Simulation summary

Task: estimate the PBEsol result for YCo in No. 194 (in the unit cell of YRu).
Answer: net spin moment 0.30 μ_B/atom
Experiment gives YCo (amorphous) a saturation moment per atom of 0.3 μB (film, 4.2 K).

Task: estimate the r2SCAN result for MoFeIr2 in Pmmm (remark: not the ground state).
Answer: net spin moment 0.70 μ_B/atom

Task: estimate the PBEsol result for PdCo$_{4}$Ag in No. 216.
Answer: net spin moment 1.21 μ_B/atom

Task: estimate the LDA result for MnRuI$_{6}$ in No. 12.
Answer: net spin moment 0.63 μ_B/atom

Task: estimate the PBEsol result for Pd$_{2}$PtNi$_{9}$ in No. 123 (in the unit cell of Fe$_{2}$PtNi$_{9}$).
Answer: net spin moment 0.56 μ_B/atom

Q: What does LDA give for VZrPtSe$_{6}$ in No. 156?
A: The net spin moment is 0.13 μ_B/atom.

Q: What does PBEsol give for RuNiAl in No. 156?
A: The net spin moment is 0.02 μ_B/atom.

Task: estimate the r2SCAN result for CsRbNiBr$_{5}$ in No. 44 (in the unit cell of CsRbNiCl$_{5}$).
Answer: net spin moment 0.12 μ_B/atom

Task: estimate the PBEsol result for Co$_{6}$PtNi in No. 12.
Answer: net spin moment 1.39 μ_B/atom

Task: estimate the PBEsol result for CoHfF$_{6}$ in No. 148.
Answer: net spin moment 0.38 μ_B/atom

Task: estimate the PBEsol result for TiNbCo$_{4}$ in No. 91.
Answer: net spin moment 0.15 μ_B/atom

Q: What does optB88-vdW give for CoPd in No. 156?
A: The net spin moment is 1.01 μ_B/atom.
In experiments on CoPd (Fm-3m), the saturation moment per atom is 1.16 μB (extrapolated to 0 K and infinite field, magnetic induction).

Q: What does HSE06 give for Pt$_{3}$Ni$_{3}$Mg$_{2}$ in No. 47?
A: The net spin moment is 0.34 μ_B/atom.

Task: estimate the HSE06 result for iron diindium tetrasulfide in No. 82.
Answer: net spin moment 0.57 μ_B/atom

Q: What does r2SCAN give for Fe$_{7}$Pb in No. 139?
A: The net spin moment is 2.33 μ_B/atom.

Q: What does BEEF-vdW give for Cr3WTi2C6 in C2/m?
A: The net spin moment is 0.41 μ_B/atom.

Task: estimate the MS0 result for K2NiCl4 in I4/mmm (remark: doubtful: the run may have ended in a false, metastable or unconverged electronic or spin state).
Answer: net spin moment 0.07 μ_B/atom

Task: estimate the HSE03 result for ZrNi4Sb in F-43m.
Answer: net spin moment 0.20 μ_B/atom

Q: What does PBEsol give for V$_{3}$Fe$_{2}$Co$_{3}$ in No. 6 (remark: doubtful)?
A: The net spin moment is 0.00 μ_B/atom.

Task: estimate the PBEsol result for Li5MnPt6 in Immm (spins alternating (001) planes).
Answer: net spin moment 0.00 μ_B/atom

Task: estimate the HISS result for C4H12I2CuN20 in P4nc.
Answer: net spin moment 0.03 μ_B/atom

Q: What does PBEsol give for Y$_{2}$FeAu in No. 123 (under biaxial strain of +1.5% in the (001) plane, other dimensions fixed) (remark: doubtful)?
A: The net spin moment is 0.32 μ_B/atom.

Q: What does HSE06 give for SrCu$_{3}$Ge$_{4}$O$_{12}$ in No. 204 (under biaxial strain of +2% in the (001) plane, other dimensions fixed)?
A: The net spin moment is 0.15 μ_B/atom.

Task: estimate the PBEsol+SOC result for HfVS$_{3}$Se in No. 6.
Answer: net spin moment 0.17 μ_B/atom